Simulation summary

NbWAl (space group Imma); N12; V/N 16.4 A^3/atom
Bi3Y3La3Te2Se (space group Cm, No. 8), pressurized to 1 GPa; DFT-PBEsol; V/N 30.1 A^3/atom